First-principles data

Formula  Case  Theory  Remark  Distance of the departing oxygen atom from the attacked indium atom [Å]  In(attacked)–Cl(molecule) distance [Å]  r(Cl_mol···H_transferred) [Å]  r(leaving O···transferred H) [Å]
a-In2O3  reaction In-O + HCl → In-Cl + H-O of one molecule with one In-O bond, product, typical 2.24 Å bond, attacked In [6 O], leaving O [4 In, 90°, 110° and 167° to the bond]  r²SCAN+rVV10  a learned potential made the glass; other bonds change too; the molecule falls apart with no barrier  3.33  2.43  2.00  0.97